We ran rev-vdW-DF2//r2SCAN+rVV10 on the etch step (*Ge)2(*GeBr)GeBr + HF(g) → (*Ge)2GeBrF + *GeHBr (HF breaking the Ge-Ge dimer bond) on Ge(100)-(2×1), with one Br on each dimer atom (1.28 nm² cell) (remark: not checked against measurements) and found that its energy of adsorption before reaction (negative = favourable) is -0.23 eV, its ΔE (separated reactants → product) is 0.56 eV and its reaction energy E_rxn of product formation at the best site located, referenced to infinitely separated reactants is 0.41 eV.